Calculated properties

reaction Ru(C6H6)* + O* → Ru(cyclo[CCHCHCHCHCH])* + OH* on Ru(10-15); rev-vdW-DF2; stretched C-H bond length in the TS geometry (bond breaking): 1.46 angstrom; H-O separation at the saddle point for the nascent bond: 1.16 angstrom; magnitude of the imaginary vibrational wavenumber at the saddle point, slab kept rigid: 1198 cm^-1; net Bader charge of the adsorbate at the transition state: -0.64 e; ΔE_ZPE‡ for the forward reaction: -0.12 eV